{"compound": "SiP", "space_group": "P-3m1, trigonal", "system": "-1% (0001) biaxial strain", "method": "r2SCAN+D3(BJ)", "strain component in the direction normal to (0001) [%]": 0.849}
{"compound": "Bi2SnSe2Te2", "space_group": "R3m, rhombohedral", "system": "-0.8% (0001) biaxial strain", "method": "rVV10", "strain component in the direction normal to (0001) [%]": 0.922}
{"compound": "ZrTiS4", "space_group": "P-3m1", "system": "-1.5% biaxial strain in the (0001) plane", "method": "r2SCAN+D3(BJ)", "strain component in the direction normal to (0001) [%]": 0.627}
{"compound": "GdNaSe2", "space_group": "R-3m, rhombohedral", "system": "-1.6% (0001) biaxial strain", "method": "PBEsol", "strain component in the direction normal to (0001) [%]": 1.320}